Simulation summary

## L12 Ni3Ge [Pm-3m], at 8 GPa
DFT (PBEsol) results
volume: 11 A^3/atom

## Zr6TiN7 [R-3m]
DFT (LDA) results
volume: 11 A^3/atom